formula, symmetry, theory, bulk modulus [GPa]
CaY2Be2Si2O10, P21/c, r2SCAN meta-GGA, 145
Rb₂GaSb₂, "Pnma, orthorhombic", r2SCAN+rVV10, 16